[LDA] Ti4TaGe3 (space group C2/c), As substituting for Ge (next to 2 Ge and 8 Ti), 1 in 12 (remark: doubtful: it includes the strain energy of another functional's geometry): substitutional energy = -0.34 eV
[PBEsol] Rh2WO6 (space group P42/mnm), Cr replacing W, substitution level 1/4: substitutional energy = 1.47 eV
[PBEsol] L12 VCo3, As replacing Co, substitution level 1/24: substitutional energy = -0.34 eV
[rVV10] ZrTiSeTe3 (space group Pm), Al substituting for Ti, 1 in 4: substitutional energy = 1.49 eV
[r2SCAN] Hg2SeTe (space group R3m), Cd replacing Hg (next to 4 Te), substitution level 1/16: substitutional energy = -0.71 eV
[PBEsol] Ga2Al5P7 (space group R3m), Se replacing P (site 5 of 7), substitution level 1/21 (remark: doubtful): substitutional energy = 0.57 eV
[r2SCAN-L] G-phase MnAl12, Nb replacing Mn, substitution level 1/4: substitutional energy = 0.26 eV
[PET-MAD-S 1.6 (machine-learned potential)] Ni2AuCuSn4 (space group P-3m1), Cd replacing Sn (next to 3 Cu and 3 Ni), substitution level 1/16: substitutional energy = 0.59 eV
[r2SCAN] LaIrAl2 (space group R3m), In substituting for Al (site 2 of 2), 1 in 16: substitutional energy = 0.47 eV
[SevenNet-0 (machine-learned potential)] Al3As2Sb (space group P1), Ge replacing Al (site 4 of 6), substitution level 1/12: substitutional energy = 0.88 eV
[r2SCAN+rVV10] O1-NiO2 (space group P-3m1), In substituting for Ni, 1 in 9: substitutional energy = 0.93 eV
[r2SCAN] SrCu2SnSb2 (space group P-3m1), P substituting for Sb, 1 in 8: substitutional energy = -0.24 eV
[LDA] reidite (ZrSiO4), Se replacing Si, substitution level 1/4 (remark: doubtful: it includes the strain energy of another functional's geometry): substitutional energy = 7.90 eV
[r2SCAN] MgScAg2F7 (space group Imm2), Cl replacing F (site 1 of 6), substitution level 1/28: substitutional energy = 2.06 eV
[HSE06] Ba2Ca2PBiO (space group I4mm), Sr replacing Ba (6-fold site), substitution level 1/10: substitutional energy = 0.03 eV
[rev-vdW-DF2] TaW3Mo4 (space group Pmmm), Re replacing Mo (next to 8 W), substitution level 1/16 (remark: doubtful: it includes the strain energy of another functional's geometry): substitutional energy = -0.05 eV
[r2SCAN+SOC] Ga3Al2PAs4 (space group P1), Te replacing As (site 4 of 4), substitution level 1/12 (remark: doubtful: it includes the strain energy of another functional's geometry): substitutional energy = 1.46 eV
[r2SCAN] ScNiZn4 (space group Pmma), Ta replacing Sc, substitution level 1/4: substitutional energy = 1.69 eV
[PBEsol] MAX-phase Zr2InN, Bi replacing In, substitution level 1/8: substitutional energy = 0.36 eV
[r2SCAN] Ag4In5 (space group C2/m), Ga replacing In (10-fold site), substitution level 1/15: substitutional energy = 0.08 eV
[LDA] YInSe2 (space group R-3m), Hf replacing Y, substitution level 1/7 (remark: doubtful: it includes the strain energy of another functional's geometry): substitutional energy = 2.13 eV
[HSE06] MgCdZn2Se4 (space group Cm), As substituting for Se (next to 1 Cd, 1 Mg and 2 Zn), 1 in 16 (remark: doubtful: it includes the strain energy of another functional's geometry): substitutional energy = 2.84 eV
[HSE06] Rh3Pd (space group P4/mmm), Ir replacing Rh (next to 12 Rh), substitution level 1/24: substitutional energy = -0.21 eV
[SG4] Ga7P4As2Sb (space group R3m), Mg replacing Ga (site 3 of 7), substitution level 1/21 (remark: doubtful: it includes the strain energy of another functional's geometry): substitutional energy = 0.06 eV
[HSE06] Nb2Cr3Fe (space group R-3m), Ta replacing Nb, substitution level 1/8 (remark: doubtful: it includes the strain energy of another functional's geometry): substitutional energy = -0.23 eV
[PET-OMat-S (machine-learned potential)] LuAlO3 (space group Imma), Cd replacing Al, substitution level 1/8: substitutional energy = 7.57 eV
[PET-OMat-S (machine-learned potential)] La3Fe2Sn7 (space group P2/m), Ca replacing La (next to 4 Fe and 10 Sn), substitution level 1/6: substitutional energy = 0.71 eV
[LDA] Heusler TiCu2Al, Sn replacing Al, substitution level 1/8 (remark: doubtful: it includes the strain energy of another functional's geometry): substitutional energy = 0.77 eV
[PBEsol] BaLaNiBiO6 (space group Cm), Mo replacing Bi, substitution level 1/4 (remark: doubtful: the cells may be in different spin or electronic states, so their differences needn't come from the stated change): substitutional energy = -4.38 eV
[LDA] Ti2Ni (space group Fd-3m), Lu replacing Ti (14-fold site), substitution level 1/16 (remark: doubtful: it includes the strain energy of another functional's geometry): substitutional energy = 0.29 eV
[MS-PBEl] famatinite-type Cu3SbSe4, Ag replacing Cu (site 1 of 2), substitution level 1/12 (remark: doubtful: it includes the strain energy of another functional's geometry): substitutional energy = 0.18 eV
[PET-OMat-S (machine-learned potential)] cubic Laves phase NbCr2, Ta replacing Cr, substitution level 1/16: substitutional energy = 0.37 eV